Computed values

At the r2SCAN+rVV10 level, polar orthorhombic (Pca21) ZrO2 with Sc on 6.25% of the cation sites and compensating vacancies on 1.56% of the O sites ((001) film at +1% biaxial strain, one quasi-random Zr30Sc2O63 cell, single domain, axis 1 the long one and 3 along the polarization as counted from fluorite) (remark: not checked against measurements) shows an elastic constant C11 of 317 GPa, an elastic constant C22 of 369 GPa, an elastic constant C33 of 362 GPa, an elastic constant C23 of 117 GPa, an elastic constant C13 of 95 GPa and an elastic constant C12 of 114 GPa.
At the TASK level, L12 Cu3Au (space group Pm-3m) (remark: not checked against measurements) shows a ρ₀λ product (constant mean free path approximation) of 8.83 ×10⁻¹⁶ Ω m².
According to rev-vdW-DF2, H2O adsorbed on Mo(110) has a d_min(O–Mo), adsorbate O to surface Mo of 2.30 angstrom and an O-H bond length of the adsorbed species of 0.98 angstrom.
At the B2GP-PLYP-D3(BJ)//ωB97X-D3(BJ) level, the gas-phase dissociative electron attachment e⁻ + LaCp2 → LaCp⁻ + Cp (remark: not checked against measurements; spin-contaminated) shows a thermochemical threshold at 0 K of 3.89 eV.